HSE06 gives the (F(O)–N(O)) defect complex in anatase titanium dioxide (charge +1, spin 1/2, about Cs symmetry, nucleus: O with 3 Ti at 1.91 to 2.00 Å, 2.79 Å from the atom with the most spin, mean of 2 alike) (remark: this charge is never the stable one) a Fermi contact hyperfine coupling a_iso of ¹⁷O of -9.31 MHz, an anisotropic ¹⁷O hyperfine coupling constant b (A∥ = a + 2b) of -5.15 MHz, a ¹⁷O nuclear quadrupole coupling e²Qq/h of -0.97 MHz, an asymmetry parameter of the electric-field-gradient (EFG) tensor of 0.87, a ∫(ρ↑ − ρ↓) dV over the atom's Voronoi cell of 0.031 electrons and a Ns↑ − Ns↓ in the atom's PAW sphere of 0.001 electrons.
HSE06 predicts that the (Hf(Al)–Mg(Al)) defect complex in alpha-alumina [R-3c, rhombohedral] (charge +1, spin 1/2, about C1 symmetry, nucleus: O with 4 Al at 1.89 to 2.07 Å, 2.37 Å from the atom with the most spin) has a Fermi contact hyperfine coupling a_iso of ¹⁷O of -37.9 MHz, an anisotropic ¹⁷O hyperfine coupling constant b (A∥ = a + 2b) of -49.8 MHz, a ¹⁷O nuclear quadrupole coupling e²Qq/h of -3.53 MHz, an asymmetry parameter of the electric-field-gradient (EFG) tensor of 0.40, a ∫(ρ↑ − ρ↓) dV over the atom's Voronoi cell of 0.296 electrons and a Ns↑ − Ns↓ in the atom's PAW sphere of 0.007 electrons.
DD-PBE0 on HSE06 geometries predicts that the (Al(Mg)–V(Mg)) defect complex in cubic MgO (magnesium oxide) [Fm-3m, cubic] (charge 0, spin 1/2, about Cs symmetry, nucleus: O with 5 Mg at 2.14 to 2.22 Å, with the most spin) (remark: HSE06, which gave the structure, may spread the hole too far; its structure isn't quite that of the measured centre) has a Fermi contact hyperfine coupling a_iso of ¹⁷O of -53.4 MHz, an anisotropic ¹⁷O hyperfine coupling constant b (A∥ = a + 2b) of -125 MHz, a ¹⁷O nuclear quadrupole coupling e²Qq/h of -15.9 MHz and a ∫(ρ↑ − ρ↓) dV over the atom's Voronoi cell of 0.849 electrons.
PBEsol on HSE06 geometries gives the (O(N)–V(N)) defect complex in wurtzite gallium nitride (charge +1, spin 1/2, about Cs symmetry, nucleus: O with 4 Ga at 1.97 to 2.10 Å, part of the defect, 2.1 Å from the atom with the most spin) a Fermi contact hyperfine coupling a_iso of ¹⁷O of -111 MHz, an anisotropic ¹⁷O hyperfine coupling constant b (A∥ = a + 2b) of -7.87 MHz, a ¹⁷O nuclear quadrupole coupling e²Qq/h of 1.14 MHz and a ∫(ρ↑ − ρ↓) dV over the atom's Voronoi cell of 0.071 electrons.